DFT results

PBEsol predicts that Ti4GaB2S (P-6m2) has a second-order elastic constant C33 of 232.0 GPa, a second-order elastic constant C44 of 108.2 GPa, a VRH Poisson's ratio of 0.235, a longitudinal wave velocity of the polycrystalline aggregate of 7.326 km s⁻¹, a shear sound speed (polycrystalline) of 4.313 km s⁻¹ and a θ_D from the mean sound velocity of 595.7 K.

PBEsol gives CN2Ta6 (P-31m, No. 162) a second-order elastic constant C33 of 495.2 GPa, a second-order elastic constant C44 of 168.4 GPa, a VRH Poisson's ratio of 0.290, a longitudinal wave velocity of the polycrystalline aggregate of 5.601 km s⁻¹, a shear sound speed (polycrystalline) of 3.047 km s⁻¹ and a θ_D from the mean sound velocity of 427.7 K.

PBEsol gives B2Cu2Mg (I4/mmm, No. 139) a second-order elastic constant C33 of 259.1 GPa, a second-order elastic constant C44 of 80.26 GPa, a directionally averaged bare plasma frequency of 5.350 eV, an in-plane Drude plasma frequency of 5.192 eV, an intraband plasma frequency ω_p (E ∥ c) of 5.652 eV and a ρ_0λ averaged over transport directions of 10.37 10⁻¹⁶ Ω m².

PBEsol gives SrZn2N2 (P-3m1) a second-order elastic constant C33 of 232.7 GPa, a second-order elastic constant C44 of 85.76 GPa, a VRH Poisson's ratio of 0.224, a longitudinal wave velocity of the polycrystalline aggregate of 6.135 km s⁻¹, a shear sound speed (polycrystalline) of 3.659 km s⁻¹ and a θ_D from the mean sound velocity of 509.6 K.

HISS gives AsBaISr (R3m, No. 160) a second-order elastic constant C33 of 40.47 GPa, a second-order elastic constant C44 of 15.70 GPa, a VRH Poisson's ratio of 0.252, a longitudinal wave velocity of the polycrystalline aggregate of 3.276 km s⁻¹, a shear sound speed (polycrystalline) of 1.888 km s⁻¹ and a θ_D from the mean sound velocity of 184.1 K.

PBEsol gives S2SnZn (R-3m, No. 166) a second-order elastic constant C33 of 109.8 GPa, a second-order elastic constant C44 of 30.18 GPa, a VRH Poisson's ratio of 0.356, a longitudinal wave velocity of the polycrystalline aggregate of 4.536 km s⁻¹, a shear sound speed (polycrystalline) of 2.146 km s⁻¹ and a θ_D from the mean sound velocity of 266.8 K.

PBEsol gives BaGe2Ir2La (P4mm, No. 99) a second-order elastic constant C33 of 44.33 GPa, a second-order elastic constant C44 of 21.98 GPa, a directionally averaged bare plasma frequency of 2.376 eV, an in-plane Drude plasma frequency of 2.437 eV, an intraband plasma frequency ω_p (E ∥ c) of 2.247 eV and a ρ_0λ averaged over transport directions of 34.80 10⁻¹⁶ Ω m².

HSE06 predicts that Sc4Au3In (R-3m) has a second-order elastic constant C33 of 181.8 GPa, a second-order elastic constant C44 of 35.99 GPa, a VRH Poisson's ratio of 0.320, a longitudinal wave velocity of the polycrystalline aggregate of 4.146 km s⁻¹, a shear sound speed (polycrystalline) of 2.133 km s⁻¹ and a θ_D from the mean sound velocity of 261.1 K.

r²SCAN+rVV10 gives MoS6V2 (R-3, No. 148) a second-order elastic constant C33 of 43.30 GPa, a second-order elastic constant C44 of 15.63 GPa and a VRH Poisson's ratio of 0.213.

SOGGA predicts that BiBr6CdCs (P312, No. 149) has a second-order elastic constant C33 of 11.97 GPa, a second-order elastic constant C44 of 4.83 GPa, a VRH Poisson's ratio of 0.350, a longitudinal wave velocity of the polycrystalline aggregate of 2.033 km s⁻¹, a shear sound speed (polycrystalline) of 0.977 km s⁻¹ and a θ_D from the mean sound velocity of 95.34 K.

optB88-vdW gives LaZn3In (I4mm) a second-order elastic constant C33 of 98.27 GPa, a second-order elastic constant C44 of 41.06 GPa, a VRH Poisson's ratio of 0.283, a longitudinal wave velocity of the polycrystalline aggregate of 4.093 km s⁻¹, a shear sound speed (polycrystalline) of 2.250 km s⁻¹ and a θ_D from the mean sound velocity of 269.3 K.

rev-vdW-DF2 predicts that CSe2TaW (P3m1, No. 156) has a second-order elastic constant C33 of 66.49 GPa, a second-order elastic constant C44 of 19.33 GPa and a VRH Poisson's ratio of 0.240.

PBE0 gives Bi2MgRb2Sr (P-4m2, No. 115) a second-order elastic constant C33 of 27.54 GPa, a second-order elastic constant C44 of 6.89 GPa, a VRH Poisson's ratio of 0.268, a longitudinal wave velocity of the polycrystalline aggregate of 2.558 km s⁻¹, a shear sound speed (polycrystalline) of 1.441 km s⁻¹ and a θ_D from the mean sound velocity of 137.7 K.

HSE06 predicts that Ag2MgSi2Sr (P-3m1, No. 164) has a second-order elastic constant C33 of 89.88 GPa, a second-order elastic constant C44 of 26.83 GPa, a VRH Poisson's ratio of 0.268, a longitudinal wave velocity of the polycrystalline aggregate of 4.659 km s⁻¹, a shear sound speed (polycrystalline) of 2.624 km s⁻¹ and a θ_D from the mean sound velocity of 315.8 K.

HSE12 predicts that Al2CaCu2Sc (P-3m1, No. 164) has a second-order elastic constant C33 of 95.03 GPa, a second-order elastic constant C44 of 29.70 GPa, a VRH Poisson's ratio of 0.216, a longitudinal wave velocity of the polycrystalline aggregate of 5.641 km s⁻¹, a shear sound speed (polycrystalline) of 3.393 km s⁻¹ and a θ_D from the mean sound velocity of 414.4 K.

PBEsol predicts that Al5MoNbTi (P4/mmm, No. 123) has a second-order elastic constant C33 of 207.1 GPa, a second-order elastic constant C44 of 92.24 GPa and a VRH Poisson's ratio of 0.294.

PBEsol predicts that GeNbW (P-62m, No. 189) has a second-order elastic constant C33 of 312.0 GPa, a second-order elastic constant C44 of 132.8 GPa, a VRH Poisson's ratio of 0.306, a longitudinal wave velocity of the polycrystalline aggregate of 5.519 km s⁻¹, a shear sound speed (polycrystalline) of 2.918 km s⁻¹ and a θ_D from the mean sound velocity of 387.1 K.

PBEsol gives B2CaPt3 (P6/mmm, No. 191) a second-order elastic constant C33 of 345.6 GPa, a second-order elastic constant C44 of 92.81 GPa, a directionally averaged bare plasma frequency of 5.493 eV, an in-plane Drude plasma frequency of 3.790 eV, an intraband plasma frequency ω_p (E ∥ c) of 7.860 eV and a ρ_0λ averaged over transport directions of 13.38 10⁻¹⁶ Ω m².

PBEsol predicts that CuPt4 (I4/m) has a second-order elastic constant C33 of 320.1 GPa, a second-order elastic constant C44 of 97.56 GPa, a VRH Poisson's ratio of 0.376, a longitudinal wave velocity of the polycrystalline aggregate of 4.296 km s⁻¹, a shear sound speed (polycrystalline) of 1.917 km s⁻¹ and a θ_D from the mean sound velocity of 264.8 K.

r²SCAN gives AlH6Ni (R-3, No. 148) a second-order elastic constant C33 of 114.4 GPa, a second-order elastic constant C44 of 39.19 GPa, a VRH Poisson's ratio of 0.078, a longitudinal wave velocity of the polycrystalline aggregate of 5.749 km s⁻¹, a shear sound speed (polycrystalline) of 3.889 km s⁻¹ and a θ_D from the mean sound velocity of 637.4 K.

optB88-vdW predicts that GaHfPt (P63/mmc, No. 194) has a second-order elastic constant C33 of 184.3 GPa, a second-order elastic constant C44 of 40.91 GPa, a VRH Poisson's ratio of 0.343, a longitudinal wave velocity of the polycrystalline aggregate of 4.049 km s⁻¹, a shear sound speed (polycrystalline) of 1.978 km s⁻¹ and a θ_D from the mean sound velocity of 256.4 K.

PBEsol gives SrPt2B2C (I4/mmm) a second-order elastic constant C33 of 316.1 GPa, a second-order elastic constant C44 of 66.34 GPa, a directionally averaged bare plasma frequency of 3.774 eV, an in-plane Drude plasma frequency of 3.582 eV, an intraband plasma frequency ω_p (E ∥ c) of 4.131 eV and a ρ_0λ averaged over transport directions of 25.73 10⁻¹⁶ Ω m².

PBEsol predicts that Ir3Ni3Ge2Si (P-62m) has a second-order elastic constant C33 of 338.4 GPa, a second-order elastic constant C44 of 91.59 GPa, a VRH Poisson's ratio of 0.380, a longitudinal wave velocity of the polycrystalline aggregate of 4.930 km s⁻¹, a shear sound speed (polycrystalline) of 2.172 km s⁻¹ and a θ_D from the mean sound velocity of 313.4 K.

PBEsol gives Mg2RhAl3 (R-3m) a second-order elastic constant C33 of 223.5 GPa, a second-order elastic constant C44 of 69.67 GPa, a VRH Poisson's ratio of 0.234, a longitudinal wave velocity of the polycrystalline aggregate of 6.854 km s⁻¹, a shear sound speed (polycrystalline) of 4.041 km s⁻¹ and a θ_D from the mean sound velocity of 522.6 K.

HSE06 predicts that Hf2MnW3 (R-3m, No. 166) has a second-order elastic constant C33 of 361.0 GPa, a second-order elastic constant C44 of 97.65 GPa, a VRH Poisson's ratio of 0.308, a longitudinal wave velocity of the polycrystalline aggregate of 4.869 km s⁻¹, a shear sound speed (polycrystalline) of 2.566 km s⁻¹ and a θ_D from the mean sound velocity of 331.8 K.

PBEsol predicts that Hf2BiN (P63/mmc) has a second-order elastic constant C33 of 230.4 GPa, a second-order elastic constant C44 of 93.07 GPa, a VRH Poisson's ratio of 0.345, a longitudinal wave velocity of the polycrystalline aggregate of 3.945 km s⁻¹, a shear sound speed (polycrystalline) of 1.920 km s⁻¹ and a θ_D from the mean sound velocity of 248.8 K.

rVV10 gives PtSSnTe3 (P3m1, No. 156) a second-order elastic constant C33 of 48.86 GPa, a second-order elastic constant C44 of 5.73 GPa and a VRH Poisson's ratio of 0.386.

HSE06 predicts that CaHf2Ir2 (I4/mmm) has a second-order elastic constant C33 of 209.1 GPa, a second-order elastic constant C44 of 30.98 GPa, a VRH Poisson's ratio of 0.379, a longitudinal wave velocity of the polycrystalline aggregate of 3.857 km s⁻¹, a shear sound speed (polycrystalline) of 1.705 km s⁻¹ and a θ_D from the mean sound velocity of 204.4 K.

rVV10 predicts that SSe3SnTi (P3m1, No. 156) has a second-order elastic constant C33 of 36.71 GPa, a second-order elastic constant C44 of 9.11 GPa and a VRH Poisson's ratio of 0.272.

PBEsol predicts that NbRu4TaTi2 (P4/mmm, No. 123) has a second-order elastic constant C33 of 325.9 GPa, a second-order elastic constant C44 of 88.19 GPa, a VRH Poisson's ratio of 0.362, a longitudinal wave velocity of the polycrystalline aggregate of 5.692 km s⁻¹, a shear sound speed (polycrystalline) of 2.651 km s⁻¹ and a θ_D from the mean sound velocity of 361.7 K.

HSE06+D3(BJ) predicts that Hf3S2Se3Te (P3m1, No. 156) has a second-order elastic constant C33 of 57.72 GPa, a second-order elastic constant C44 of 17.56 GPa and a VRH Poisson's ratio of 0.205.

HSE06+D3(BJ) predicts that PtSnTe6Ti (P3m1, No. 156) has a second-order elastic constant C33 of 65.82 GPa, a second-order elastic constant C44 of 17.79 GPa and a VRH Poisson's ratio of 0.316.